Calculated properties

r2SCAN gives V_O near the a-ZrO$_{2}$/a-Al$_{2}$O$_{3}$ interface (distance to interface 2 = 0.6 Å, in a-ZrO$_{2}$, nearest neighbors 1 × Al, 3 × Zr) (remark: one site in one model; shallow levels aren't counted; a nearby site is lower; a lower state of another sort isn't counted; a lower structure may be missing) a most stable defect charge state with the Fermi energy at the amorphous ZrO$_{2}$ valence-band edge of 2 e and a defect charge state with the Fermi level at the conduction band edge of amorphous ZrO$_{2}$ of 0.00 e.
HISS predicts that H interstitial near the amorphous ZrO$_{2}$/amorphous SiO$_{2}$ interface (host a-ZrO$_{2}$, depth from interface 1: 4.6 Å, bonded neighbors: 1 O at q = +1, 3 Zr at q = -1) (remark: one site in one model; shallow levels aren't counted; its depth differs with its charge) has a most stable defect charge state with the Fermi energy at the amorphous ZrO$_{2}$ valence-band edge of 1 e and a defect charge state with the Fermi level at the conduction band edge of amorphous ZrO$_{2}$ of -1 e.